DFT results

Task: estimate the LDA result for Ta2In (I4/mmm).
Answer: density of states within about 0.2 eV of the Fermi level 0.704 states/eV per atom and mean Fermi velocity 3.918 10⁵ m/s

Task: estimate the LDA result for ZnNa2SiS4 (I-4, tetragonal).
Answer: volume 20.9 Å³/atom

Task: estimate the HSE result for Fe2RuIrSr2Ge4 (C222, orthorhombic) (remark: doubtful: the cells may be in different spin or electronic states, so their differences needn't come from the stated change).
Answer: spin polarisation near the Fermi level 24.27 %, largest spin moment on one atom 3.203 μB and energy of mixing from SrRuFeGe2 and SrIrFeGe2 in the I-4m2 structure -10.30 meV/atom

Q: What does HSE give for Ir5Co3 (P4/mmm)?
A: The volume is 13.6 Å³/atom.

In the lab, unstrained AlTi2N (MAX phase, P63/mmc) shows a band gap of 0 eV (a metal, no gap).
Task: estimate the rVV10 result for AlTi2N MAX phase (ε_[1-100] = +2%, uniaxial).
Answer: computed band gap 0.00 eV

Q: What does PET-OMat-S (machine-learned potential) give for Si2GeC (Cm)?
A: The volume is 16.2 Å³/atom.

Q: What does LDA give for CuV7 (Im-3m, cubic)?
A: The density of states within about 0.2 eV of the Fermi level is 1.155 states/eV per atom.

Task: estimate the PBEsol+D3(BJ) result for Zn4SSe2Te (R3m, rhombohedral).
Answer: mean electron effective mass 0.11 m_e